First-principles data

Crystal  Symmetry  Functional  Result
Fe3 O10 Sr4  I4/mmm, No. 139  r2SCAN+U  magnetic moment 0.71 μB per atom
Ti2Mo2Ni  I4/mmm  r²SCAN  absorption of a small sphere in water (400 to 700 nm) 9.6 μm²/μm³; absorption of a small sphere in water (700 to 1350 nm) 3.7 μm²/μm³
Cu1 O4 Rh2  I4_1/amd, No. 141  HSE  electron effective mass 2.70 electron masses
Br4 Eu1 Fr2  I4/mmm, No. 139  r2SCAN+rVV10 shifted to the HSE06 gap  calculated onset above band gap 0.30 eV; onset of direct absorption at 10 per μm 3.84 eV; direct absorption at 589 nm 0.00 per μm; efficiency of an ideal solar cell 0.5 μm thick by direct absorption 4.3 %
Cl5 K1 Mn1 Zn1  C2/c, No. 15  r2SCAN+U+rVV10  mean Bader charge (K) 0.87 e; mean Bader charge (Zn) 1.18 e; mean Bader charge (Mn) 1.47 e; mean Bader charge (Cl) -0.71 e
Cr1 Rh2 Ti3  Cmmm, No. 65  r²SCAN  wavelength (dip in reflectance) 410 nm; reflectance (dip in reflectance) 49 %
Rb2 Te3  Pnma, No. 62  r2SCAN+rVV10  energy above hull 0.0 meV/atom; cohesive energy 2.71 eV/atom; density 4.60 g/cm³; formation energy with spin-orbit coupling -0.870 eV/atom
Bi1 Ga1 Mg6  Amm2, No. 38  r²SCAN  mean Bader charge (Ga) -1.89 e; mean Bader charge (Bi) -2.27 e
Ga2 In1 La5  I4/mcm, No. 140  r²SCAN  magnetisation 0.051 T; spin polarisation at Fermi level -19 %
SrCaMg2Cl8  P2/m  r2SCAN+rVV10  electron density of states mass 0.59 m_e; effective density of conduction states at 300 K 1.1e+19 per cm³; distance to the next conduction band 0.98 eV; hole mass 4.2 m_e; hole density of states mass 4.6 m_e; effective density of valence states at 300 K 2.5e+20 per cm³
Mn1 Ni1 Pt6  P4/mmm, No. 123  r²SCAN  plasma frequency 4.49 eV; rms Fermi velocity 3.55 ×10⁵ m/s; resistivity times mean free path 9.59 ×10⁻¹⁶ Ω m²; lowest plasma frequency 4.23 eV; highest plasma frequency 4.61 eV; resistivity times mean free path along best axis 9.19 ×10⁻¹⁶ Ω m²
Ca5 Hg3  I4/mcm, No. 140  r²SCAN  daylight through a 10 nm film 44 %; width of hyperbolic range 0.00 eV; mean interband ε2 from 800 to 2500 nm 36
Gd3 Hg2 Ni2  Cmmm, No. 65  r²SCAN  plasma frequency 3.43 eV; rms Fermi velocity 4.07 ×10⁵ m/s; resistivity times mean free path 18.1 ×10⁻¹⁶ Ω m²; lowest plasma frequency 2.51 eV; highest plasma frequency 3.82 eV; resistivity times mean free path along best axis 14.6 ×10⁻¹⁶ Ω m²
Cl2 Cu2 I1 K1  P2_1/m, No. 11  r2SCAN+rVV10  hole mass (along c) 4.3 m_e; hole mass (along b) 8.5 m_e; hole mass (normal to the bc plane) 28 m_e
S4 Sb1 U1  C2/m, No. 12  r2SCAN+rVV10  mean Bader basin volume (U) 18.7 Å³; mean Bader basin volume (Sb) 20.3 Å³; mean Bader basin volume (S) 29.4 Å³
Ca3 Pt1  Cmcm, No. 63  r2SCAN+rVV10  mean Bader charge (Ca) 1.02 e; mean Bader charge (Pt) -3.05 e